Q: What does DFT (r2SCAN) give for a perfect crystal of fcc Cu (uniaxial extension normal to (310), 0 K, transverse dimensions held constant, no shearing, minimal periodic cell forbids slip, + = tension)?
A: The normal stress at 33.75% strain is 23.9 GPa, the normal stress at 34.5% strain is 23.9 GPa, the normal stress at 36% strain is 23.9 GPa, the normal stress at 39% strain is 23.7 GPa and the normal stress at 42% strain is 23.4 GPa.

Q: What does DFT (PBEsol) give for the Σ9 (114)[1-10] symmetric tilt grain boundary in bcc W (tension along z (GB normal) at 0 K, εxx = εyy = 0, 34-site bicrystal, min. width 4.5 Å, inter-GB distance 13 Å, ENCUT = 450 eV, εzz referred to the pure bicrystal length, σzz > 0 for tension)?
A: The normal stress at 14.25% strain is 35.9 GPa.

Q: What does DFT (r2SCAN) give for Re substituting for Mo at the Σ5 (310)[001] symmetric tilt grain boundary in bcc Mo (0 K tensile test normal to the GB at fixed cross section, one Re solute per 0.31 nm² of GB, bicrystal model with 52 sites, 5.2 Å smallest width and 13 Å GB spacing, elongation relative to the clean bicrystal, tension positive) (remark: not fully relaxed)?
A: The normal stress at 15% strain is 19.2 GPa.

Task: estimate the RPBE result for the Σ3 (111)[1-10] symmetric tilt grain boundary in fcc Rh (tension along z (GB normal) at 0 K, εxx = εyy = 0, 12-site bicrystal, min. width 2.7 Å, inter-GB distance 13 Å, ENCUT = 450 eV, εzz referred to the pure bicrystal length, σzz > 0 for tension) (remark: not fully relaxed).
Answer: normal stress at 15% strain 19.7 GPa